Computed values

r2SCAN+U gives Rb₂EuBr₄ (rubidium europium bromide) (Pbam) a T_Curie of 0.14 K, a T_MFA of 0.24 K, a paramagnetic Curie temperature θp of 0.24 K, a spin-wave bandwidth of 0.043 meV, a quadratic spin-wave dispersion coefficient of 0.086 meV Å² and an exchange stiffness of 0.00 pJ/m. r2SCAN+rVV10 with HSE06 band edges gives orthorhombic Bi₂S₃ (100) on a cubic PtP₂ (110) substrate (remark: this method missed its lab check) a valence band offset of Bi₂S₃ with respect to PtP₂ of -0.36 eV and a conduction band offset of Bi₂S₃ with respect to PtP₂ of -0.61 eV. r2SCAN with spin–orbit coupling gives Sc₂CoGaSe (scandium cobalt gallium selenide) (P4/nmm) a magnetocrystalline anisotropy K of -0.037 MJ/m³ and a magnetocrystalline anisotropy energy of -0.021 meV per magnetic atom. r2SCAN with HSE06 band edges gives Sb_Ge in kyanite-type Al₂GeO₅ (Wyckoff 2i, x = 0.21, y = 0.7, z = 0.07, growth conditions giving the defect its lowest formation energy) an E_f(q = +1, EF = E_VBM) of -1.34 eV, an E_f(q = 0, EF = E_VBM) of 2.67 eV and an E_f(q = -1, EF = E_VBM) of 7.15 eV. r2SCAN with spin–orbit coupling predicts that La2CoN2 (I4/mmm) has a Co orbital moment for magnetization along the c axis of 0.045 μB. r2SCAN with spin–orbit coupling gives Nb₂VCo₃ intermetallic (P6₃/mmc) a m_orb(Nb) for M ∥ a of 0.007 μB. r²SCAN predicts that the 193Ir Mössbauer spectrum of MoIrP (Pnma) has a quadrupole splitting (QS) at the Ir site of 1.23 mm/s, an electric field gradient (EFG) Vzz at iridium nuclei of 7.40 ×10²¹ V/m² and a ηQ(Ir) of 0.70. r2SCAN with spin–orbit coupling predicts that ZrTaFe₂ intermetallic (Fm3̄m) has a magnetocrystalline anisotropy K of 0.037 MJ/m³ and a magnetocrystalline anisotropy energy of 0.0070 meV per magnetic atom. r²SCAN predicts that the 193Ir Mössbauer spectrum of SrIrGe (strontium iridium germanide) (P2₁3) has a quadrupole splitting (QS) at the Ir site of 3.15 mm/s, an electric field gradient (EFG) Vzz at iridium nuclei of 20.5 ×10²¹ V/m² and a ηQ(Ir) of 0.00. r²SCAN gives the 193Ir Mössbauer spectrum of MgNbNiIr intermetallic (F4̄3m) a quadrupole splitting (QS) at the Ir site of 0.17 mm/s, an electric field gradient (EFG) Vzz at iridium nuclei of 1.11 ×10²¹ V/m² and a ηQ(Ir) of 0.00. r2SCAN with spin–orbit coupling gives FePtCu2 (Pmm2) a Fe orbital moment for magnetization along the c axis of 0.061 μB, a Pt orbital moment for magnetization along the c axis of 0.058 μB and a m_orb(Fe) for M ∥ a of 0.055 μB. HSE06 with spin–orbit coupling predicts that holes in SnCdCuAgSe₄ (I4̄) has a Seebeck coefficient S at T = 300 K and doping concentration 1e+18 cm⁻³ of 458 μV/K, a Seebeck coefficient S at T = 300 K and doping concentration 1e+19 cm⁻³ of 278 μV/K, a Seebeck coefficient S at T = 300 K and doping concentration 1e+20 cm⁻³ of 137 μV/K and a Seebeck coefficient S at T = 300 K and doping concentration 1e+21 cm⁻³ of 54 μV/K. r2SCAN+rVV10 gives the 197Au Mössbauer spectrum of FrAuBr₄ (francium gold bromide) (P2₁/c) a quadrupole splitting (QS) at the Au site of 0.50 mm/s, an electric field gradient (EFG) Vzz at gold nuclei of 4.57 ×10²¹ V/m² and a ηQ(Au) of 0.47. r²SCAN gives ZrCo4Cu (F-43m) an elastic shear modulus of 38.5 GPa, a Young's modulus of 107 GPa and an elastic anisotropy index Aᵁ of 0.36. r2SCAN with spin–orbit coupling predicts that Cr2Fe3Rh4 (C2/m) has an orbital moment μL of Cr for b-axis magnetisation of 0.007 μB and a local orbital moment on Cr with [0.09 0 1] as the spin quantisation axis of 0.013 μB. r²SCAN predicts that Cr₂Pt₆B (chromium platinum boride) (Fm3̄m) has an electric field gradient (EFG) Vzz at platinum nuclei of -5.14 ×10²¹ V/m² and a ηQ(Pt) of 0.00.